Simulation summary

r2SCAN+U+rVV10 gives CsMn$_4$Cl$_9$ (I4$_1$/a, tetragonal) a rms displacement along one axis at 298 K (Cs) of 0.170 Å, a rms displacement along one axis at 298 K (Mn) of 0.132 Å and a rms displacement along one axis at 298 K (Cl) of 0.134 Å.
r²SCAN gives wolframite-type gallium niobate a rms displacement along one axis at 298 K (Ga) of 0.065 Å, a rms displacement along one axis at 298 K (Nb) of 0.059 Å and a rms displacement along one axis at 298 K (O) of 0.071 Å.
r²SCAN predicts that ordered W$_{0.875}$Mo$_{0.125}$ (R$\bar{3}$m, rhombohedral) has a rms displacement along one axis at 298 K (W) of 0.046 Å and a rms displacement along one axis at 298 K (Mo) of 0.048 Å.
r²SCAN predicts that LaMgSn$_2$ (I$\bar{4}$2m, tetragonal) has a rms displacement along one axis at 298 K (La) of 0.089 Å, a rms displacement along one axis at 298 K (Mg) of 0.141 Å and a rms displacement along one axis at 298 K (Sn) of 0.104 Å.
r²SCAN gives Cu$_3$VO$_6$ (Cmc2$_1$, orthorhombic) a rms displacement along one axis at 298 K (Cu) of 0.107 Å, a rms displacement along one axis at 298 K (V) of 0.085 Å and a rms displacement along one axis at 298 K (O) of 0.116 Å.
r2SCAN+rVV10 gives KZnAs (P6$_3$/mmc, hexagonal) a rms displacement along one axis at 298 K (K) of 0.132 Å, a rms displacement along one axis at 298 K (Zn) of 0.104 Å and a rms displacement along one axis at 298 K (As) of 0.112 Å.
r²SCAN gives AuP (Imma, orthorhombic) a rms displacement along one axis at 298 K (Au) of 0.125 Å and a rms displacement along one axis at 298 K (P) of 0.101 Å.
r²SCAN gives SrZnAsF (P4/nmm, tetragonal) a rms displacement along one axis at 298 K (Sr) of 0.095 Å, a rms displacement along one axis at 298 K (Zn) of 0.107 Å, a rms displacement along one axis at 298 K (As) of 0.091 Å and a rms displacement along one axis at 298 K (F) of 0.102 Å.
r2SCAN+U predicts that BiMnSbO$_6$ (P$\bar{3}$1c, trigonal) has a rms displacement along one axis at 298 K (Bi) of 0.077 Å, a rms displacement along one axis at 298 K (Mn) of 0.061 Å, a rms displacement along one axis at 298 K (Sb) of 0.060 Å and a rms displacement along one axis at 298 K (O) of 0.082 Å.
r²SCAN gives CaBi$_2$O$_6$ (P$\bar{3}$1m, trigonal) a rms displacement along one axis at 298 K (Ca) of 0.088 Å, a rms displacement along one axis at 298 K (Bi) of 0.075 Å and a rms displacement along one axis at 298 K (O) of 0.094 Å.
r2SCAN+rVV10 predicts that cesium triiodide (Pnma, orthorhombic) has a rms displacement along one axis at 298 K (Cs) of 0.216 Å and a rms displacement along one axis at 298 K (I) of 0.205 Å.
r2SCAN+rVV10 predicts that LaPdBi (F-43m) has a rms displacement along one axis at 298 K (La) of 0.082 Å, a rms displacement along one axis at 298 K (Pd) of 0.109 Å and a rms displacement along one axis at 298 K (Bi) of 0.083 Å.